[EAM (force field)] β-cobalt aluminide, +1.6% biaxial strain parallel to (001): energy relative to the unstrained cell = 1.111 meV/atom, mean in-plane stress, positive in tension = 0.862 GPa
[rSCAN] ordered Ge₀.₇₅Si₀.₂₅ (space group P3m1, no. 156), -3% biaxial strain parallel to (0001): energy relative to the unstrained cell = 26.89 meV/atom, mean in-plane stress, positive in tension = -6.916 GPa
[MACE-MPA-0 (machine-learned potential)] rutile iridium oxide, -1.5% biaxial strain parallel to (100): energy relative to the unstrained cell = 3.703 meV/atom, mean in-plane stress, positive in tension = -3.529 GPa
[DFT (r2SCAN)] aluminum, -2% uniaxial strain parallel to [001] (remark: doubtful): energy relative to the unstrained cell = 2.778 meV/atom
[MACE-MPA-0 (machine-learned potential)] ZrW2 (space group Fd-3m), +1% biaxial strain in the (110) plane: energy relative to the unstrained cell = 4.261 meV/atom, mean in-plane stress, positive in tension = 3.602 GPa
[PET-OMAD-S (machine-learned potential)] magnesium silicide (space group Fm3̄m, no. 225), (110)-plane biaxial strain: +1%, cell clamped out of plane: energy relative to the unstrained cell = 1.708 meV/atom, mean in-plane stress, positive in tension = 1.285 GPa
[MS2] SiGe (space group P-6m2), +2.4% biaxial strain in the (0001) plane: energy relative to the unstrained cell = 16.20 meV/atom, mean in-plane stress, positive in tension = 4.850 GPa
[PBE+D3(BJ)] SiC (space group P3m1), +0.75% biaxial strain in the (0001) plane: energy relative to the unstrained cell = 2.071 meV/atom, mean in-plane stress, positive in tension = 4.078 GPa
[DFT (PBEsol)] half-Heusler YNiSb, +2.4% biaxial strain parallel to (001): energy relative to the unstrained cell = 15.85 meV/atom, mean in-plane stress, positive in tension = 4.996 GPa
[MACE-MPA-0 (machine-learned potential)] ordered Sc₀.₅In₀.₅N (space group P3m1, no. 156), +1.2% biaxial strain parallel to (0001): energy relative to the unstrained cell = 2.731 meV/atom, mean in-plane stress, positive in tension = 2.330 GPa
[DFT (PBEsol)] indium phosphide, (111)-plane biaxial strain: +1.5%, cell clamped out of plane: energy relative to the unstrained cell = 5.204 meV/atom, mean in-plane stress, positive in tension = 2.245 GPa
[DFT (PBEsol)] AlBNP (space group P3m1, no. 156), +2.4% biaxial strain parallel to (0001): energy relative to the unstrained cell = 16.71 meV/atom, mean in-plane stress, positive in tension = 9.441 GPa
[PET-OMat-S (machine-learned potential)] B2 ruthenium aluminide (space group Pm3̄m, no. 221), sheared by +3% between the [110] and [001] axes: energy relative to the unstrained cell = 4.809 meV/atom, shear stress = 3.746 GPa
[bond-order (force field)] gallium arsenide, sheared by +0.75% between the [110] and [001] axes: energy relative to the unstrained cell = 0.191 meV/atom, shear stress = 0.362 GPa
[PBE+D3] rock-salt CaSe (space group Fm-3m), +1.2% biaxial strain in the (001) plane: energy relative to the unstrained cell = 2.693 meV/atom, mean in-plane stress, positive in tension = 1.400 GPa
[optB86b-vdW] Ge2Si (space group I41/amd), +2% biaxial strain in the (001) plane: energy relative to the unstrained cell = 7.083 meV/atom, mean in-plane stress, positive in tension = 2.444 GPa